DFT results

Q: What does r2SCAN meta-GGA give for monoclinic Ba₂Sc₂O₅ in C2/c, No. 15?
A: The unsigned quadrupole coupling constant (QCC) of Sc is 32.2 MHz and the highest zero-field quadrupole resonance frequency of the Sc nuclei is 6.84 MHz.

Q: What does HSE06 hybrid DFT give for tetragonal CoMn₂O₄ in P4₁, No. 76?
A: The calculated VBM–CBM gap is 1.77 eV.

Q: What does r²SCAN+rVV10 shifted to the HSE06 gap give for Tl4InCl5 in I4?
A: The n_⊥c (λ = 589 nm) is 2.33 and the refractive index n_c at 589 nm is 2.31.

Task: estimate the r²SCAN+U result for trigonal Ba₂CuPtO₆ in P3̄m1, No. 164.
Answer: abs. cross section per particle volume (small sphere in water, 400–700 nm) 12 μm²/μm³ and abs. cross section per particle volume (small sphere in water, 700–1350 nm) 4.6 μm²/μm³

Q: What does r²SCAN+rVV10 give for hexagonal Y₆GaBi₂ in P6̄2m, No. 189?
A: The magnetization is 0.27 T and the spin polarisation at the Fermi level is -65 %.

Q: What does r²SCAN+rVV10 give for La6CSe5 in C2/m?
A: The Im ε_inter at ħω = 0.5 eV is 30, the Im ε_inter at ħω = 0.75 eV is 12, the Im ε_inter at ħω = 1 eV is 4.4, the Im ε_inter at ħω = 1.25 eV is 2.3, the Im ε_inter at ħω = 1.5 eV is 1.4 and the Im ε_inter at ħω = 2 eV is 3.0.

Q: What does r2SCAN meta-GGA give for TaSbO5 in C2/c?
A: The energy separation ΔE to the next valence band is 0.30 eV.

Task: estimate the r2SCAN meta-GGA result for monoclinic CaGaF₅ in C2/c, No. 15.
Answer: calcium electric field gradient (V_zz) -2.12 ×10²¹ V/m², calcium electric field gradient (EFG) asymmetry parameter 0.57, unsigned quadrupole coupling constant (QCC) of Ca 2.09 MHz, highest zero-field quadrupole resonance frequency of the Ca nuclei 0.433 MHz, gallium electric field gradient (V_zz) 7.04 ×10²¹ V/m² and gallium electric field gradient (EFG) asymmetry parameter 0.87

Task: estimate the r2SCAN meta-GGA result for antiperovskite Mn₃NiN.
Answer: reflectivity (450 nm) 49 %, reflectivity (550 nm) 50 %, reflectivity (633 nm) 50 % and reflectivity (650 nm) 50 %

Task: estimate the r2SCAN meta-GGA result for orthorhombic Sr₂Rh₂Ge in Fdd2, No. 43.
Answer: germanium electric field gradient (V_zz) -10.4 ×10²¹ V/m², germanium electric field gradient (EFG) asymmetry parameter 0.52, unsigned quadrupole coupling constant (QCC) of Ge 49.3 MHz and highest zero-field quadrupole resonance frequency of the Ge nuclei 8.03 MHz

Task: estimate the r²SCAN+rVV10 result for rhombohedral PtTe in R3̄m, No. 166.
Answer: abs. cross section per particle volume (small sphere in water, 400–700 nm) 16 μm²/μm³ and abs. cross section per particle volume (small sphere in water, 700–1350 nm) 5.7 μm²/μm³

Task: estimate the r2SCAN meta-GGA result for tetragonal TaW₄Cr in P4/mmm, No. 123.
Answer: density of states at the Fermi energy 0.42 per eV per atom